Computed values

With HSE06//r2SCAN+rVV10, we obtain for the removal of one surface atom as InF(g) on initially bare InP(110), after adsorbing 8.2 F per nm² (1.47 nm² cell) (remark: not checked against measurements; a rebuilt layer, which a real surface needn't reach; an upper bound) an E<sub>rem</sub>, lowest value among the sites found, any ligands sourced from the surface of 3.13 eV.
With r2SCAN+rVV10, we obtain for the removal of one surface atom as WO(g) on clean W(110) surface after uptake of 28.3 O atoms/nm² (surface area of 0.85 nm² per cell) (remark: not checked against measurements; a rebuilt layer, which a real surface needn't reach; an upper bound) an E<sub>rem</sub>, lowest value among the sites found, any ligands sourced from the surface of 11.35 eV.
With HSE06//r2SCAN+rVV10, we obtain for the removal of one surface atom as GaF3(g) on GaN(0001) with 5.7 × 10¹⁴ HF/cm² adsorbed on an initial termination of 75% Ga–OH and 25% Ga–H<sub>2</sub>O (surface area of 1.05 nm² per cell) (remark: not checked against measurements; a rebuilt layer, which a real surface needn't reach; an upper bound; the polar slab has an unscreened field; the starting surface has a lower form) an E<sub>rem</sub>, lowest value among the sites found, any ligands sourced from the surface of 3.05 eV.
With HSE06//r2SCAN+rVV10, we obtain for the removal of one surface atom as SiF(g) on silicon (100)-(2×1) with a single chlorine on each dimer atom, after 1.7 Cl per nm² are replaced by fluorine (surface area of 1.18 nm² per cell) (remark: not checked against measurements; an upper bound) an E<sub>rem</sub>, lowest value among the sites found, any ligands sourced from the surface of 6.02 eV.
With rev-vdW-DF2//r2SCAN+rVV10, we obtain for the removal of one surface atom as H2O(g) on initially bare α-quartz SiO2(0001), closed by siloxane bridges, after adsorbing 2.8 HF per nm² (1.44 nm² cell) (remark: not checked against measurements; a rebuilt layer, which a real surface needn't reach; an upper bound) an E<sub>rem</sub>, lowest value among the sites found, any ligands sourced from the surface of 1.69 eV.
With RPBE//r2SCAN+rVV10, we obtain for the removal of one surface atom as H2O(g) on surface obtained by adsorbing 5.0 HF per nm² on bare a-HfO<sub>2</sub> (surface area of 1.20 nm² per cell) (remark: not checked against measurements; a rebuilt layer, which a real surface needn't reach; an upper bound; one patch of a glass that a learned potential made) an E<sub>rem</sub>, lowest value among the sites found, any ligands sourced from the surface of 0.91 eV.
With rev-vdW-DF2//r2SCAN+rVV10, we obtain for the removal of one surface atom as H2O(g) on fluorinated bixbyite In2O3(111), with 3.4 bridging F per nm², after adsorbing 4.5 HF per nm² (1.78 nm² cell) (remark: not checked against measurements; a rebuilt layer, which a real surface needn't reach; an upper bound) an E<sub>rem</sub>, lowest value among the sites found, any ligands sourced from the surface of 1.04 eV.
Calculations on the removal of one surface atom as PtO2(g) on clean Pt(111) surface after uptake of 11.2 O atoms/nm² (surface area of 0.80 nm² per cell) with RPBE//r2SCAN+rVV10 (remark: not checked against measurements; a rebuilt layer, which a real surface needn't reach; an upper bound) yield an E<sub>rem</sub>, lowest value among the sites found, any ligands sourced from the surface of 1.10 eV.
With HSE06//r2SCAN+rVV10, we obtain for the removal of one surface atom as GaF3(g) on rearranged variant of OH/a-InGaZnO<sub>4</sub> after 5.2 F-for-OH substitutions per nm² (surface area of 1.16 nm² per cell) (remark: not checked against measurements; an upper bound; one patch of a glass that a learned potential made) an E<sub>rem</sub>, lowest value among the sites found, any ligands sourced from the surface of 5.04 eV.
Calculations on the removal of one surface atom as AlCl3(g) on initially bare α-Al2O3(0001), after replacing 2.9 O per nm² by 2 Cl each (1.37 nm² cell) with rev-vdW-DF2//r2SCAN+rVV10 (remark: not checked against measurements; an upper bound) yield an E<sub>rem</sub>, lowest value among the sites found, any ligands sourced from the surface of 4.73 eV.
Calculations on the removal of one surface atom as ZnF2(g) on fluorinated wurtzite-phase ZnO(10-10) in a rearranged configuration carrying F, with O atoms replaced at an areal density of 2.2 nm⁻², each by 2 F (surface area of 1.34 nm² per cell) with RPBE//r2SCAN+rVV10 (remark: not checked against measurements; a rebuilt layer, which a real surface needn't reach; an upper bound) yield an E<sub>rem</sub>, lowest value among the sites found, any ligands sourced from the surface of 1.78 eV.
With rev-vdW-DF2//r2SCAN+rVV10, we obtain for the removal of one surface atom as CuCl(g) on initially bare Cu(111), after adsorbing 18.2 Cl per nm² (0.66 nm² cell) (remark: not checked against measurements; a rebuilt layer, which a real surface needn't reach; an upper bound; r2SCAN+rVV10's magnetism here may be an artefact) an E<sub>rem</sub>, lowest value among the sites found, any ligands sourced from the surface of 2.26 eV.